compound; system; theory; remark; q_IAO(O) in the ground state [e]
film of HfO2 on nitrided-SiO2/Si(001); "O atom (bonded to 2 Si at 1.65 to 1.67 Å with an angle of 145°; 3.5 Å from the defect's centre; 1.2 Å into the amorphous SiO2 from the Si/SiO2 interface at the channel's lower face) at a Si dangling bond (backed by three Si) (charge +1; 0.8 Å into the Si from the Si/SiO2 interface at the channel's lower face) in a stack"; HSE06 hybrid DFT; one small model of the interface; -0.88